Simulation summary

rutile-phase TiO2(110) without adsorbates, reaction NH3 → NH2* + H* (dissociative adsorption), surface supercell of 1.15 nm² | r²SCAN+rVV10 (remark: sensitive to the slab's thickness) | new H-O bond length in the product: 0.99 Å | new N-Ti bond length in the product: 1.92 Å